Simulation summary

| Compound | Symmetry | Case | experimental value | Method | Remark | Mean electron effective mass [m_e] |
|---|---|---|---|---|---|---|
| ZnGeTi2O6 | R3, no. 146 | -1% biaxial strain in the (0001) plane | - | r²SCAN | - | 2.01 |
| AlGa2LuO6 | Cm, no. 8 | - | - | revPBE | - | 0.33 |
| Ag5NS4Cl2 | Amm2, no. 38 | - | - | GGA-PBE | - | 0.24 |
| CdMgHF3 | Cmcm, no. 63 | +1.5% biaxial strain in the (001) plane, other dimensions held | - | GLLB-SC | - | 1.24 |
| SnSiC2 | P63mc, no. 186 | - | - | SCAN | - | 0.31 |
| 4H-silicon carbide | P63mc, no. 186 | -0.5% biaxial strain in the (10-10) plane | unstrained SiC (4H, P63mc): electron mass 0.36 m_e (conductivity) | GGA-PBE | doubtful | 0.36 |
| HgPb3SeTe3 | R3m, no. 160 | - | - | GGA-PBE | - | 0.43 |
| WNa3N3 | Cc, no. 9 | +1.5% biaxial strain in the (010) plane, other dimensions held | - | GGA-PBEsol | - | 0.74 |